DFT results

When Al4Se3Te3 (space group P2/m) (-0.5% biaxial strain in the (001) plane) is calculated with PBE+D3(BJ), the density of electronic states g(E) within roughly 0.2 eV on either side of the Fermi level is 0.180 states/eV per atom, the elastic strain energy is 0.561 meV/atom and the ⟨σ∥⟩ (tension positive) is -0.662 GPa. We ran PBEsol on Ag3In (space group P-3m1) (+2.4% biaxial strain in the (0001) plane) and found that its density of electronic states g(E) within roughly 0.2 eV on either side of the Fermi level is 0.284 states/eV per atom and its ⟨σ∥⟩ (tension positive) is 3.232 GPa. We ran RPBE on Ti3MoRuCo (space group P4mm) (-1% biaxial strain in the (001) plane) and found that its density of electronic states g(E) within roughly 0.2 eV on either side of the Fermi level is 0.742 states/eV per atom, its spin polarisation of the electronic states near the Fermi level is -4.80 % and its largest local spin magnetic moment μ_spin is 0.569 μB. When Ni2Au2CdGe (space group P-6m2) is calculated with PBE, the density of electronic states g(E) within roughly 0.2 eV on either side of the Fermi level is 0.622 states/eV per atom. When RhAl2 (space group Fm-3m) is calculated with PBEsol, the density of electronic states g(E) within roughly 0.2 eV on either side of the Fermi level is 0.476 states/eV per atom and the ⟨vF⟩ is 8.053 10⁵ m/s. We ran revPBE on FeCoB2 (space group Pmn21) (-1% biaxial strain in the (010) plane) and found that its density of electronic states g(E) within roughly 0.2 eV on either side of the Fermi level is 0.562 states/eV per atom, its spin polarisation of the electronic states near the Fermi level is -64.12 %, its largest local spin magnetic moment μ_spin is 1.300 μB, its elastic strain energy is 1.994 meV/atom and its ⟨σ∥⟩ (tension positive) is -4.206 GPa. When half-Heusler IrMnSb (+2.4% uniaxial strain along [001]) is calculated with PBEsol, the density of electronic states g(E) within roughly 0.2 eV on either side of the Fermi level is 0.445 states/eV per atom, the ⟨vF⟩ is 4.189 10⁵ m/s, the spin polarisation of the electronic states near the Fermi level is 61.94 %, the largest local spin magnetic moment μ_spin is 3.216 μB, the elastic strain energy is 3.513 meV/atom and the tension-positive uniaxial stress is 2.507 GPa. We ran r2SCAN on TiTaCoAl3 (space group Amm2) and found that its density of electronic states g(E) within roughly 0.2 eV on either side of the Fermi level is 0.502 states/eV per atom, its spin polarisation of the electronic states near the Fermi level is -29.69 % and its largest local spin magnetic moment μ_spin is 1.550 μB. When InGaAs2 (space group R-3m) (on the lattice of InGaSb2) is calculated with PBEsol, the density of electronic states g(E) within roughly 0.2 eV on either side of the Fermi level is 0.704 states/eV per atom and the ⟨vF⟩ is 6.558 10⁵ m/s. We ran LDA on monoclinic Ni3Se4 and found that its density of electronic states g(E) within roughly 0.2 eV on either side of the Fermi level is 0.579 states/eV per atom. When Heusler Ni2MnSb (space group Fm-3m) is calculated with PBE, the density of electronic states g(E) within roughly 0.2 eV on either side of the Fermi level is 0.584 states/eV per atom, the ⟨vF⟩ is 4.331 10⁵ m/s, the spin polarisation of the electronic states near the Fermi level is -11.56 % and the largest local spin magnetic moment μ_spin is 3.557 μB. We ran LDA on Zr2MoN3 (space group P-3m1) and found that its density of electronic states g(E) within roughly 0.2 eV on either side of the Fermi level is 0.494 states/eV per atom. When LiMgPt4 (space group P-6) is calculated with PBE, the density of electronic states g(E) within roughly 0.2 eV on either side of the Fermi level is 0.488 states/eV per atom. When WAl3 (space group I4/mmm) is calculated with revPBE, the density of electronic states g(E) within roughly 0.2 eV on either side of the Fermi level is 0.648 states/eV per atom and the ⟨vF⟩ is 4.019 10⁵ m/s. We ran PBE+D3(BJ) on black As and found that its density of electronic states g(E) within roughly 0.2 eV on either side of the Fermi level is 0.077 states/eV per atom, its VRH shear modulus G is 21.11 GPa, its VRH Young's modulus is 53.15 GPa and its Poisson's ratio νH in the Hill approximation is 0.259. Experimentally, As (R-3m) has a Young's modulus of 39 GPa. We ran LDA on AgInCuSn (space group Pm) (+1.2% biaxial strain in the (001) plane) and found that its density of electronic states g(E) within roughly 0.2 eV on either side of the Fermi level is 0.335 states/eV per atom, its elastic strain energy is 1.488 meV/atom and its ⟨σ∥⟩ (tension positive) is 1.111 GPa.